Simulation summary

According to HSE06 ΔSCF on r2SCAN+rVV10 geometries, a Mo atom (bonded to 4 N) of intact adsorbed Mo(NtBu)2(NMe2)2 on amorphous SiO2 with 4.1 F per nm² (coverage 0.69 per nm²) (remark: not checked against measurements; one small patch, and a learned potential made the glass; the surface is metastable, as it has a lower form; less sure for a transition metal in a compound) has a core-level Mo 3d5/2 binding-energy shift (relative to Mo bonded to 4 N in gaseous Mo(NtBu)2(NMe2)2) of 1.07 eV.